Computed values

- monoclinic Ga6P4AsSb (space group #6), neutral Sb-on-Ga antisite (Sb_{Ga}) (site 4 of 6), 24-atom supercell, elemental reference states: r²SCAN+D4+SOC E_f 2.75 eV
- orthorhombic Hf3GaC (space group #63), Mn dopant on a Hf site (Mn_{Hf}) (14-fold site), 5.56% Mn-doped: PBEsol degree of spin polarisation around EF 0.53 %
- tetragonal ZrIr2In (space group #139): PBEsol density of electronic states g(E) within roughly 0.4 eV on either side of the Fermi level 0.263 states/eV per atom
- triclinic ordered PbS0.5Se0.25Te0.25 (space group #2), neutral vacant Se site (Va_{Se}), 32-atom supercell, elemental reference states: SevenNet-0 (machine-learned potential) E_f 1.41 eV